Calculated properties

We ran DFT-r2SCAN on the (0 1 0) facet of PrMnB4 (Pbam) (terminated by 2 B over Pr) and found that its electron work function is 3.6 eV.
When the (10-10) surface of Mo2Ga2C (P63/mmc) (ending in Ga (out of MoGa) over Mo (out of MoGa) and C) is calculated with DFT-r2SCAN, the electron work function is 4.3 eV.
We ran DFT-r2SCAN on the (11-20) facet of CaRh3B2 (P6/mmm) (terminated by a half layer of Rh over CaRhB2) and found that its electron work function is 3.9 eV.
When the (1 0 1) facet of MnFeAl2 (I4/mmm) (terminated by Mn over Al) is calculated with DFT-r2SCAN, the electron work function is 3.5 eV.
We ran DFT-r2SCAN on the (10-10) facet of Zr3Ni2PdAl3 (P-62m) (terminated by ZrPdAl over Al) and found that its electron work function is 4.4 eV.
When the (0001) facet of Ba6Ga5O (R-3c) (terminated by O over Ga) is calculated with DFT-r2SCAN, the electron work function is 2.9 eV.
We ran DFT-r2SCAN on the (1 0 -1) facet of Magnéli phase W10O29 (terminated by O over O, WO2, O, O and WO2) and found that its electron work function is 5.0 eV.
When the (10-11) facet of Rh6Sn4B (P63/mmc) (terminated by Rh over Sn) is calculated with DFT-r2SCAN, the electron work function is 4.5 eV.
We ran DFT-r2SCAN on the (0 0 1) facet of BaPt2Sn2 (P21/m) (terminated by Ba over Sn) and found that its electron work function is 1.8 eV.
We ran DFT-r2SCAN on the (0001) facet of CaZnGe (P63/mmc) (terminated by ZnGe over Ca) and found that its electron work function is 5.1 eV.
When the (001) surface of Pt5SnSi (P4/mmm) (ending in 2 Pt over Si) is calculated with DFT-r2SCAN, the electron work function is 5.5 eV.
We ran DFT-r2SCAN on the (10-11) surface of Ca3Au4 (R-3) (ending in Au over Ca) and found that its electron work function is 3.0 eV.